First-principles data

Calculations on a Ga atom (bonded to 4 O; to 5 O without the defect; 1.98 Å from the defect) at an O vacancy (charge +2; the missing O was bonded to 4 Ga; nearest metals Ga at 2.0 Å, Ga at 2.1 Å, Ga at 2.3 Å, Ga at 2.4 Å and Ga at 3.6 Å) in a-GaZnO (Ga:Zn = 5:1) with HSE06 on r²SCAN geometries (remark: such values missed their lab check; a learned potential made the glass) yield a C_Q(⁷¹Ga) of -18.2 MHz.
With harmonic transition-state theory on rev-vdW-DF2, we obtain for the reaction Ru(C2H5)Cp(CO)2* → Ru(C2H5)Cp(CO)* + CO* on Ru(10-15) (remark: this method missed its lab check on barriers; an adsorbate's ring lies on the surface, and has nearly left its metal) a 300 °C reverse rate constant per site at unit coverages, log10(k/s⁻¹) of -6.8.
With binary-encounter-Bethe (BEB) theory on G0W0 levels//ωB97X-D3(BJ), we obtain for gaseous CFBrI2 (name: bromofluorodiiodomethane) (remark: not checked against measurements) a peak position of the electron-impact ionization cross section of 62 eV.
With LDA + Kubo-Greenwood on PBEsol geometries, we obtain for randomly distributed substitutional Pd on Co sites in cobalt disilicide in Fm-3m (mean over directions with stationary atoms, defect-to-lattice-site ratio 2.9:100, or 9% of the cobalt positions) (remark: the extrapolation to zero broadening is over 20% unsure) a residual resistivity ρ_0 of 6.3 uOhm cm and a residual resistivity per unit defect concentration of 2.2 μΩ cm per % of sites.
Calculations on BaTiO3 perovskite (1 In replacing Ti, 1 H interstitial, 8-f.u. cell) (minimum-energy configuration among those sampled, fully optimized, P1 symmetry, a ≤ b ≤ c in pseudocubic notation) with PBEsol on r²SCAN+rVV10 geometries (remark: not checked against measurements) yield a mean Z*_aa(H) of 0.34 e, an average H Born charge Z* parallel to b of 0.87 e and a mean cc component of the Born effective charge tensor of H of 0.41 e.
Calculations on Al/Mo co-substituted Pca2₁ HfO2 (Al on 6.25% of cation sites, Mo on 3.12% of cation sites) (fully relaxed, one Hf29Al2MoO64 SQS, uniform shift-across (SA) switching path through Pbcm, O passing through the cation planes) with r²SCAN (remark: the same calculation in r2SCAN+rVV10 missed its lab check; real films switch at far lower fields) yield an intrinsic coercive field from the maximum slope of the switching path, forward of 16.7 MV/cm and an E_c,int from the path's maximum slope, backward direction of 16.0 MV/cm.
Calculations on O_i at the SiO2/GaN interface for both polarities of GaN (3.0 Å into the GaN from interface 1, the Ga face, (0001), of GaN against SiO2, bonded to 4 Ga at charge +2, bonded to 3 Ga + 1 N at charge 0) with HSE (remark: one site in one model; includes a wider rearrangement of the stack; the defect moves or rebonds away from this site; this method missed its lab check; includes rebonding) yield a total mass-weighted displacement, +1/0 of 14.9 amu^½ Å.
Calculations on the reaction Zn-O + NH3 → Zn-NH2 + H-O of one molecule with one Zn-O bond in InGaZnO4 in the amorphous state (at one 1.95 Å bond picked for a low transition state and for a low product, with the attacked Zn bonded to 4 O, and the leaving O to 2 Zn, 1 Ga and 1 In at angles of 90°, 104° and 157° to the bond) with PBE0-D3(BJ) on r²SCAN+rVV10 geometries (remark: a learned potential made the glass; the attacked bond doesn't fully break; a higher saddle may lie on the way) yield a calculated supercell bandgap at the Γ point in the transition state of 2.96 eV.